Calculated properties

Crystal & Case & Method & Remark & Result \\
\hline
EtOH adsorbed on a free monolayer of MoSe2 & coverage 0.66 per nm², intact & ωB97M-V//r2SCAN+rVV10 & not checked against measurements & adsorption energy (negative if bound) -0.33 eV \\
F interstitial in 4:1:1 (In:Ga:Zn) amorphous In-Ga-Zn oxide & q = -1, F present as a fluoride ion with F–Zn 2.02 Å, F–Zn 2.14 Å, F–In 2.26 Å & DFT-r2SCAN & a learned potential made the glass & highest harmonic wavenumber of the defect's atoms, with the host held 365 cm-1; Bader charge of that F -0.80 e \\